Simulation summary

[r²SCAN] orthorhombic LiCaSi2 (space group Pnma), (100)-oriented surface, top layer 2 Li, then Ca: work function = 2.9 eV